First-principles data

crystal  system  functional  remark  length of the shortest adsorbate-to-surface N-Mo bond [Å]
dimethylamine (DMA) on clean Mo(110)  molecularly adsorbed at 0.89 per nm²  rev-vdW-DF2  -  2.33
SiMe3(NMe2) adsorbed on bare β-Mo2N(001)  molecularly adsorbed at 0.69 per nm²  rev-vdW-DF2  the surface is metastable, as it has a lower form  2.41